compound & symmetry & theory & enthalpy of mixing ΔH$_{mix}$ from the Fm$\bar{3}$m end members Cs$_2$PtCl$_6$ and Rb$_2$PtCl$_6$ [meV per atom] \\
\hline
CsRbPtCl$_6$ & No. 216 & MACE-MPA-0 (machine-learned potential) & 2.220 \\